Computed values

r2SCAN+rVV10 run on slab model of the orthorhombic Pca21 HfO2 (011) surface (free-standing, 6 cation layers), [001] polar axis, 1×2 in-plane supercell, 1 extra O²⁻ on the positive surface and 1 missing from the negative surface per 74 Å² (remark: not checked against measurements) finished: surface energy (mean of both faces) = 2.0 J/m2, energy relative to the bulk monoclinic (P21/c) phase = 810.3 meV per cation, energy of the crystal that it was cut from relative to the bulk monoclinic (P21/c) phase = 44.8 meV per cation, energy change from the bare film (per pair of charges put on the faces, negative if favorable) = -2.285 eV, vacuum level at the polarization's positive face minus that at its negative face = -0.66 eV, change in ionisation energy from the bare film (from the bulk band edge, mean of both faces) = -0.04 eV
PBEsol on r2SCAN+rVV10 geometries run on unsupported 16-cation-layer ZrO2 (-101) slab cleaved from the monoclinic P21/c phase, before adsorption (remark: not checked against measurements) finished: surface energy (mean of both faces) = 1.3 J/m2, energy relative to the bulk monoclinic (P21/c) phase = 184.9 meV per cation, magnitude of the difference between its faces' vacuum levels = 0.00 eV
one-shot HSE06 on r2SCAN+rVV10 orbitals and geometries run on slab model of the orthorhombic Pca21 Hf0.5Zr0.5O2 (101) surface (free-standing, 8 cation layers), polar axis c, Hf and Zr in alternate planes, with 1 × (O replaced by N on the positive face and O replaced by F on the negative face) per 37 Å² cell (remark: not checked against measurements) finished: surface energy (mean of both faces, relative to the crystal and free HF and NH3 and H2O at 0 K) = 1.7 J/m2, energy relative to the bulk monoclinic (P21/c) phase and free HF and NH3 and H2O at 0 K = 560.5 meV per cation, energy of the crystal that it was cut from relative to the bulk monoclinic (P21/c) phase = 66.1 meV per cation, energy change from the bare film (per pair of charges put on the faces, taking up HF and NH3 and giving off H2O, negative if favorable) = -0.374 eV, change in ionisation energy from the bare film (from the bulk band edge, mean of both faces) = 0.46 eV